DFT results

| Compound | Space group | System | Functional | Remark | Surface formation energy [J m⁻²] |
|---|---|---|---|---|---|
| Fe5 Sn7(110) | I4mm | - | DFT-r2SCAN | - | 0.76 |
| Bi2 Se1(0001) | P-3m1 | - | r2SCAN+rVV10 | - | 0.30 |
| InHf6N3 | P21/m | (30-1) surface | DFT-r2SCAN | - | 1.52 |
| O5 Sn2 Zn1(100) | Cmcm | - | DFT-r2SCAN | - | 0.95 |
| La4 S3 Te1(01-18) | R-3m | - | DFT-r2SCAN | - | 0.60 |
| As23 Cd12 Rh1(010) | P1 | - | r2SCAN+rVV10 | perhaps lowered by a distortion | 0.65 |
| NiGaGe | F-43m | (331) surface, no spin | DFT-r2SCAN | - | 1.22 |
| VWO4 | Pbcn | (001) surface | DFT-r2SCAN | - | 1.09 |